DFT results

P at the Σ13 (31-40)[0001] symmetric tilt grain boundary in hcp Ru, one solute atom per 0.83 nm² | DFT-PBEsol (remark: the same calculation in r2SCAN missed its lab check) | segregation energy from a substitutional site in bulk Ru (negative if bound) (most stable site): -2.23 eV